m-hafnia, Sc dopant on a Hf site (Sc_Hf), total magnetic moment 2 μB for q = +1 and 1 μB for q = 0 / DD-r2SCAN (remark: the same atoms are lower as another defect; the host also self-traps holes; such values missed their lab check) / vertical excitation energy from the VBM to the defect level, initial charge state +1: 2.07 eV
monoclinic gallium(III) oxide, vacancy–H defect pair (V_O–H_i), O sublattice position coordinated by 4 Ga atoms, mean separation 2.01 Å, total spin magnetization 0 μB (charge state +3), 1 μB (charge state +2), metastable state of the +2 defect / HISS (remark: one charge is never the lowest (negative U); the pair isn't bound at some charges; such values missed their lab check) / E_opt (vertical), electron photoionization to the conduction band from charge +2: 2.32 eV
beta-silicon nitride (No. 176), Re dopant on a Si site (Re_Si), total magnetic moment 1 μB for q = -4 and 2 μB for q = -5, metastable configuration at q = -5 / r2SCAN meta-GGA (remark: one charge is never the lowest (negative U); an unsure charge correction; one charge would lose its carrier to a band; such energies were too low in their lab check) / E_opt (vertical), electron photoionization to the conduction band from charge -5: 0.71 eV / photon energy of vertical emission on hole capture at charge -5, if radiative: 4.28 eV
gallium nitride, vacancy–H defect pair (V_N–H_i), total magnetic moment 1 μB for q = +1 and 0 μB for q = 0 / r2SCAN meta-GGA (remark: one charge is never the lowest (negative U); such energies were too low in their lab check) / E_opt (vertical), electron photoionization to the conduction band from charge 0: 1.83 eV / photon energy of vertical emission on hole capture at charge 0, if radiative: 0.53 eV
4H-silicon carbide (No. 186), carbon–silicon divacancy (V_C–V_Si), hk configuration, C(h) and Si(k) sites, total magnetic moment 0 μ_B for q = -2 and 1 μ_B for q = -3 / HSE06 hybrid DFT (remark: such energies were too low in their lab check) / E_opt (vertical), electron photoionization to the conduction band from charge -3: 0.56 eV / photon energy of vertical emission on hole capture at charge -3, if radiative: 2.58 eV